r2SCAN+rVV10 predicts that an unsupported 6-cation-layer ZrO2 (001) slab cleaved from the monoclinic P21/c phase (Lu-doped on Zr sites in a 2×1 cell, 2 Lu and 1 O vacancy per 54 Å² cell, bare, dopants in the middle layers) (remark: not checked against measurements; the doped film is only metastable) has an average ECN of Lu of 6.4, an average length of the bonds formed by lutetium of 2.220 Å, an average net Bader charge per Lu atom of 2.12 e, a minimum Lu–Lu separation of 4.89 Å, a minimum distance between Lu and the oxygen vacancy of 2.15 Å and a mean bond-vector change far from the dopant atoms of 0.14 Å.